First-principles data

With DFT (PBEsol), we obtain for Pd6Ag2Cu3 (R-3m) a mean density of states in a window of roughly ±0.4 eV centred on E_F of 0.769 states/eV per atom, a shear modulus (VRH average) of 60.29 GPa, a Young's modulus E in the Hill approximation of 162.4 GPa, an elastic stiffness constant C11 of 277.2 GPa, an elastic stiffness constant C12 of 130.9 GPa and an elastic stiffness constant C13 of 120.2 GPa.

With r2SCAN+SOC, we obtain for Nb substituting for Zr (site 2 of 2) in MoZrN2 (R-3, rhombohedral) (1 in every 12 substituted) a mean density of states in a window of roughly ±0.4 eV centred on E_F of 0.311 states/eV per atom.

Calculations on Te substituting for Mg (4-fold site) in Mo3Mg2O8 (P6_3mc, hexagonal) (1 in every 4 substituted) with DFT (PBEsol) (remark: doubtful: this method may have relaxed the cell to another structure than the given one) yield a mean density of states in a window of roughly ±0.4 eV centred on E_F of 0.201 states/eV per atom.

With DFT (PBEsol), we obtain for Ta2W3MoN6 (P3m1) a mean density of states in a window of roughly ±0.4 eV centred on E_F of 0.621 states/eV per atom.

With AM05, we obtain for a neutral vacancy on the Hf sublattice in Ag3HfS4 (P-43m, cubic) (32-atom supercell) a mean density of states in a window of roughly ±0.4 eV centred on E_F of 0.715 states/eV per atom.

With DFT-LDA, we obtain for a neutral C interstitial in AuAgSb (F-43m) (24-atom cell) a mean density of states in a window of roughly ±0.4 eV centred on E_F of 0.373 states/eV per atom.

Calculations on Cu substituting for Ni (next to 1 Pd and 6 Te) in CoPdNi2Te6 (R3) (1 in 6) with PBEsol+SOC yield a mean density of states in a window of roughly ±0.4 eV centred on E_F of 0.606 states/eV per atom.

With DFT (PBEsol), we obtain for a neutral vacancy on the vanadium sublattice (next to 8 Pd and 4 V) in Pd5V3 (Cmmm, orthorhombic) (32-atom supercell) a mean density of states in a window of roughly ±0.4 eV centred on E_F of 1.165 states/eV per atom, a net spin magnetic moment per cell of 0.000 μB and a highest spin magnetic moment among all atomic sites of 0.000 μB.